Computed values

[r²SCAN-L] W₅Nb₁₁ in Pm3̄m: average DOS within approximately ±0.4 eV of the Fermi level = 1.033 states/eV per atom
[r²SCAN+D4] Zn₂MgS₂Te in Imm2, (100)-oriented surface, film thickness 8.0 Å: γ_surf = 0.45 J m⁻²
[r²SCAN+SOC] Al₅CoTaTi₃ in P4mm, neutral Al vacancy (V_Al) (site 5 of 5), supercell size: 40 atoms: average DOS within approximately ±0.4 eV of the Fermi level = 0.707 states/eV per atom
[r²SCAN] Al₄PtGe, film, in (101) orientation,, film thickness ~14 Å, plane indexed on the ordered lattice, Ga replacing the outermost Al atoms: electron work function = 4.17 eV
[GGA-PBEsol] CuPt in I4₁/amd, (001)-oriented surface, film thickness 20.9 Å: average DOS within approximately ±0.2 eV of the Fermi level = 1.013 states/eV per atom
[PBEsol+D3(BJ)] Mg₂GeSe₄ in I4̄2m, neutral Mg vacancy (V_Mg), supercell size: 35 atoms: computed largest energy gap near the Fermi level = 1.807 eV, computed E_gap (HOMO-LUMO) = 0.000 eV; vs measured: undoped Mg2GeSe4 (orthorhombic, Pnma): band gap = 2.02 eV (single crystal)
[r²SCAN] PtPdCuSn in I-4m2, Co substituting for Pt, 1 in 8: a-axis lattice constant = 4.056 angstrom, unit-cell parameter c = 7.415 angstrom, mean dopant-site bond length (CN = 12) = 2.739 angstrom, atomic volume change ΔΩ/Ω0 = -1.111 %
[HSE06] YB₆ in Pm3̄m, substitutional Cl on the B site (Cl_B), 1/24 substitution: average DOS within approximately ±0.4 eV of the Fermi level = 0.110 states/eV per atom
[HSE06] AlCu₂Ti in P6₃/mmc, substitutional Mn on the Cu site (Mn_Cu), 1/16 substitution (remark: doubtful: the average over energy may be far from the value at the Fermi level itself, and can even change the other way): average DOS within approximately ±0.4 eV of the Fermi level = 0.333 states/eV per atom
[r²SCAN] Cu2In in Cmcm, (001) surface, 4.3 Å film: nearest-neighbor distance averaged over all atoms = 2.559 angstrom, geometric slab thickness excluding atomic radii = 2.713 angstrom, smallest interatomic separation = 2.440 angstrom
[LAK] TiPtS2Se2 in Pm: computed largest energy gap near the Fermi level = 0.836 eV, computed E_gap (HOMO-LUMO) = 0.836 eV
[HSE06] La₂Cs₂SSe₃ in P3m1: computed largest energy gap near the Fermi level = 3.001 eV, computed E_gap (HOMO-LUMO) = 3.001 eV